Computed values

K3Rb2AuO2Te (P-4m2) by TM → electron effective mass 0.97 m_e
HfWO5 (Cm) by r2SCAN (remark: doubtful) → electron effective mass 0.76 m_e
In2Si4O11 (P-1) by SCAN → electron effective mass 0.60 m_e
Ga2B2P3Sb (R3m) by r2SCAN → electron effective mass 0.23 m_e
C6H10O6 (C2), at 2 GPa by r2SCAN (remark: doubtful) → electron effective mass 7.55 m_e
SrMg2O3 (Immm), in the BaMg2O3 lattice by r2SCAN → electron effective mass 0.37 m_e
PbCd3S4 (Pm) by LAK → electron effective mass 0.31 m_e
CsNa2PSe4 (I-42m) by AK13 → electron effective mass 1.39 m_e
MgAl2Se2Te2 (C2) by TASK → electron effective mass 0.39 m_e
SrPdCl6 (R-3m) by r2SCAN (remark: doubtful) → electron effective mass 0.35 m_e
TlZn2I5 (C2), in the CsZn2I5 lattice by HSE06 → electron effective mass 0.85 m_e
CaSc2O4 (Pnma) by PBEsol → electron effective mass 0.95 m_e
C16H12N2O8PtS4 (P-1), under 8 GPa pressure by HSE06+D3(BJ) → electron effective mass 1.00 m_e
Cd4Mg3ZnS2Te6 (Cm), [010]–[100] shear strain: +1.5% by PBEsol → electron effective mass 0.12 m_e
CdP2 (Pna21) by TASK → electron effective mass 0.56 m_e
NiMoF6 (R-3) by r2SCAN (remark: doubtful) → electron effective mass 7.36 m_e